DFT results

| formula | system | method | remark | result |
|---|---|---|---|---|
| Hf<sub>0.25</sub>Zr<sub>0.75</sub>O<sub>2</sub> (polar orthorhombic Pca2₁) doped with La on 12.5% of the cation sublattice and charge-balanced by vacancies on 3.12% of O sites | fully relaxed, single Zr<sub>21</sub>Hf<sub>7</sub>La<sub>4</sub>O<sub>62</sub> SQS | r²SCAN+rVV10 | the polar phase is strongly distorted | mean Born effective charge of La 4.25 e; mean Born effective charge of Zr 5.33 e; mean Born effective charge of Hf 5.22 e; mean Born effective charge of O -2.67 e |
| tetragonal (P42/nmc) Hf<sub>0.5</sub>Zr<sub>0.5</sub>O<sub>2</sub> co-doped with 9.38 at.% La and 9.38 at.% P (cation basis) | fully relaxed, single Hf<sub>13</sub>Zr<sub>13</sub>La<sub>3</sub>P<sub>3</sub>O<sub>64</sub> SQS | r²SCAN+rVV10 | the tetragonal cell is distorted, and is tetragonal only on average | mean Born effective charge of La 4.28 e; mean Born effective charge of Hf 5.23 e; mean Born effective charge of Zr 5.32 e; mean Born effective charge of P 4.09 e; mean Born effective charge of O -2.54 e |